formula; symmetry; functional; remark; conduction-band effective mass [m0]
MnAlSi; Pnma, orthorhombic; hybrid DFT (HSE06); -; 0.88
ordered Hg₀.₅Cd₀.₅Se₀.₂₅Te₀.₇₅; Fmm2, orthorhombic; DFT (r2SCAN); doubtful: the gap is so narrow that the bands may be inverted; 0.02
TlIn₄Br₅; Immm, orthorhombic; DFT (r2SCAN); doubtful; 0.29
ordered MgSn₀.₅Ge₀.₅O₃; R3, rhombohedral; DFT-PBEsol; -; 0.31
Ba₂SrPbSe₄; P2/m, monoclinic; DFT-PBEsol; doubtful; 0.43
FrNa2AsSe4; I-42m; r2SCAN+D3(BJ); -; 0.76
YGaO₂S; P4mm, tetragonal; LMBJ; -; 0.36
RbPS₂; Cc, monoclinic; optPBE-vdW; -; 1.79
Zn2Sb2O7; C2/m; DFT (r2SCAN); -; 0.29
ordered Cs₀.₅Rb₀.₅Li₂As₀.₅P₀.₅; Pmm2, orthorhombic; PBEsol+D3(BJ); -; 0.26
SnPbSi₂O₈; Cmmm, orthorhombic; r2SCAN+rVV10; -; 0.26
Na₃Cu₂AuC₆; C2/m, monoclinic; r2SCAN+SOC; -; 0.30
ordered YAl₀.₅Ga₀.₅WO₆; P3̄, trigonal; r2SCAN+D3(BJ)-ATM; -; 1.13
ordered In₀.₂Al₀.₈Sb₀.₂As₀.₈; R3m, rhombohedral; vdW-DF3-opt1; -; 0.07
Rb₂Li₂GeO₄; C2/m, monoclinic; optB88-vdW; -; 0.40
Sr₂CaSe₃; P3̄m1, trigonal; DFT (r2SCAN); -; 0.39
ordered InP₀.₈Sb₀.₂; Imm2, orthorhombic; DFT (r2SCAN); -; 0.05
Rb2LiIrI6; P-3m1; DFT-PBEsol; -; 0.72
CaTa2O6; P4/mmm; r2SCAN+rVV10; doubtful; 0.43
ordered Sn₀.₄Ge₀.₆Se₀.₄S₀.₆; Cm, monoclinic; DFT (r2SCAN); -; 0.23
K₃Bi₃TeS₂Se₃; Cm, monoclinic; DFT (LDA); -; 0.17
InGa₂Al₃P₆; P3m1, trigonal; DFT (r2SCAN); doubtful; 0.21
Na2CdTiO4; I-4; DFT-PBEsol; -; 0.65
titanium orthosilicate; P2/c, monoclinic; r2SCAN+rVV10; doubtful; 1.70
GaAlBAs₃; P3m1, trigonal; WC; doubtful: the gap is so narrow that the bands may be inverted; 0.09
ordered In₀.₈Al₀.₂As; I4̄m2, tetragonal; HLE17; doubtful: the gap is so narrow that the bands may be inverted; 0.02
Mg₂Zn₄S₅Se; P3m1, trigonal; TASK; -; 0.25
Cs3HF2; P-3m1; rev-vdW-DF2; -; 0.47
Sc₃SbS₃; Cm, monoclinic; DFT-PBEsol; -; 2.99
Ag₂HgSiSeTe₃; Cm, monoclinic; DFT (r2SCAN); -; 0.11
ordered Cs₁.₅Rb₀.₅S; P4̄m2, tetragonal; DFT-PBEsol; -; 0.34
CaMnSiCO₆; R3, rhombohedral; DFT (r2SCAN); -; 0.65